First-principles data

Mo3VS3Se5 (P3m1)
functional: DFT (LDA)
magnetic moment: 0.03 μB/atom